Computed values

| formula | symmetry | method | result |
|---|---|---|---|
| AgRh2Ge | P4/mmm | r2SCAN | theoretical energy gap 0.00 eV |
| Zn2Cd3SeTe4 | R3m | PBEsol | volume 30.4 Å³/atom |
| AuMgCsS2 | Cmme | AM05 | volume 27.2 Å³/atom |
| Ag5In | R32 | HSE06 | volume 18.3 Å³/atom |